Computed values

optB88-vdW//rev-vdW-DF2 gives cyclo[C(CH$_2$CH$_3$)(SiH$_3$)CHCHCHCH] on Ni-terminated δ-Ni$_2$Si(100) (axes b < a < c) (remark: the same calculation in rev-vdW-DF2 missed its lab check) a binding energy to the surface (negative if bound) of -2.87 eV and an E$_{form}$ (ref. CH$_4$(g), SiH$_4$(g), H$_2$(g)) of 4.31 eV. PBEsol on r²SCAN geometries gives Fe replacing W at the peak of the γ-surface path for a 1/2[11$\bar{1}$] displacement on (112) in cubic tungsten (Im$\bar{3}$m) (remark: not checked against measurements) a segregation energy at the site closest to the fault plane (negative = bound) of -0.660 eV.